Os2Al3 [I4/mmm], stoichiometric crystal by r2SCAN + transition-state theory with r2SCAN vibrations (remark: this method missed its lab check on diffusion in compounds; a lower path may exist; uses lower magnetic states in which it wasn't relaxed) → activation energy for net-transport (non-tracer) diffusion of Os in the basal plane at 300 °C 4.39 eV, log10 of the mass-transport (not tracer) diffusion coefficient of Os in cm²/s at 100 °C in the basal plane -62.0, log10 of the mass-transport (not tracer) diffusion coefficient of Os in cm²/s at 300 °C in the basal plane -41.3, log10 of the mass-transport (not tracer) diffusion coefficient of Os in cm²/s at 400 °C in the basal plane -35.6, D0,⟂c(Os), net-transport diffusion coefficient, not tracer 0.002 cm²/s, activation volume of the non-tracer, net-transport diffusivity of Os within the ab plane 0.95 atomic volumes